First-principles data

With PBEsol, we obtain for VSiGe (P3212) an E_f of -0.4 eV/atom.
Calculations on MgCd2ZnS4 (R3m) with PBEsol yield an E_f of -0.9 eV/atom.